DFT results

isolated slab with 2 metal-atom layers built from bulk P42/nmc ZrO2 in the (001) orientation, reference cell for hkl: 3.6 × 3.6 × 5.2 Å, adsorbate loading per face: 2 H2O per 26 Å²; r2SCAN+rVV10 (remark: not checked against measurements; it may have no barrier to the lower form; sensitive to the arrangement of H; only metastable); mean d(M–O_4c) on the higher-E_vac face 2.22 Å; mean Bader charge on O atoms coordinated to 4 cations on the higher-vacuum-level face -1.33 e; average cation–OH bond length for OH coordinated to 2 cations on the higher-vacuum-level face 2.22 Å; average Bader charge of OH bonded to 2 cations on the surface with the higher vacuum level -0.69 e